Simulation summary

Compound, Case, Theory, Remark, ¹⁷O isotropic hyperfine coupling constant [MHz], Smallest-magnitude ¹⁷O A-tensor principal component [MHz], ¹⁷O hyperfine tensor eigenvalue of second-largest magnitude [MHz], Largest-magnitude principal value of the ¹⁷O hyperfine tensor [MHz]
amorphous InGaZnO_x (In/Ga/Zn molar ratio 1/4/1), "O atom (neighbours Ga at 1.92 Å (which has 5 O), Ga at 1.95 Å (3 O), In at 2.19 Å (5 O); 2.67 Å from the defect) at an O vacancy (charge +1; the missing O was bonded to 3 Ga; nearest metals Ga at 1.8 Å, Ga at 2.4 Å, Ga at 2.8 Å, Ga at 2.9 Å and Ga at 3.1 Å)", LAK on r2SCAN geometries, not checked against measurements; a learned potential made the glass; this form is never the stable one in HSE06, -59.5, -48.9, -49.2, -80.3
amorphous InGaZnO_x (In/Ga/Zn molar ratio 4/1/1), "O atom (neighbours Zn at 1.97 Å (which has 4 O), In at 2.09 Å (5 O), In at 2.09 Å (3 O); 3.5 Å from the defect) at an O vacancy holding one H (charge 0; as H on metal; the missing O was bonded to 1 In and 2 Ga; nearest metals In at 1.9 Å, Zn at 2.0 Å, In at 2.4 Å, In at 2.5 Å and Ga at 3.4 Å)", r2SCAN meta-GGA, not checked against measurements; a learned potential made the glass; the structure isn't a minimum in HSE06; this form is never the stable one in HSE06, -35.3, -22.9, -23.3, -59.7